First-principles data

RbSnS2F (space group P21/m) | PET-MAD-S 1.6 (machine-learned potential) (remark: without LO-TO splitting) | highest Γ-point phonon frequency: 436 1/cm
tetragonal GaAgGe5 (space group P4/mmm) | hybrid DFT (HSE06) (remark: without LO-TO splitting) | highest Γ-point phonon frequency: 158 1/cm
orthorhombic Al4N2PAs (space group Pmm2) | DFT (LDA) | N(E) within ~0.4 eV of EF: 0.133 states/eV per atom
hexagonal NiYGe (space group P6_3/mmc) | MS-B86bl | calculated band-gap energy: 0.00 eV
monoclinic YSeO3F (space group P2_1/m), [100] axis strained uniaxially by -0.75% | DFT (r2SCAN) | atomic volume: 16.7 Å3/atom
tetragonal SnCuSr (space group P4/nmm) | DFT (PBEsol) | ρ0λ within the basal plane: 12.62 10⁻¹⁶ Ω m² | (ρλ)_c: 104.6 10⁻¹⁶ Ω m² | Poisson's ratio (Hill): 0.276 | speed of sound (longitudinal, polycrystalline): 3.667 km/s | isotropic aggregate VS: 2.039 km/s | elastic-constant Debye temperature TD: 231.0 K
rhombohedral AuLaS2 (space group R-3m) | DFT (PBEsol) | elastic stiffness constant C44: -1.18 GPa
trigonal Bi2O2S (space group P-3m1), +2% biaxial strain parallel to (0001), zero out-of-plane strain | AM05 | ΔE vs. the undeformed cell: 9.561 meV atom⁻¹ | half-trace of the in-plane stress tensor (compression negative): 4.163 GPa
trigonal Mg2Ag2Sr3P4 (space group P-3m1), +2% biaxial strain parallel to (10-10), zero out-of-plane strain | CAM-B3LYP | calculated direct gap Eg,dir: 3.555 eV | ΔE vs. the undeformed cell: 7.199 meV atom⁻¹ | half-trace of the in-plane stress tensor (compression negative): 2.578 GPa
rhombohedral ordered Sn0.2Ge0.8Se0.8Te0.2 (space group R3m) | hybrid DFT (HSE06) | calculated direct gap Eg,dir: 0.693 eV
rutile-type WO2, +1% biaxial strain parallel to (100), zero out-of-plane strain | DFT (r2SCAN) | N(E) within ~0.2 eV of EF: 0.260 states/eV per atom | direction-averaged ωp: 4.035 eV | direction-averaged ρλ: 17.34 10⁻¹⁶ Ω m² | ΔE vs. the undeformed cell: 4.477 meV atom⁻¹ | half-trace of the in-plane stress tensor (compression negative): 6.413 GPa
monoclinic SO3 (space group P2_1/c), (010)-plane biaxial strain: +3% | GW (G0W0 from HSE06) | calculated direct gap Eg,dir: 9.852 eV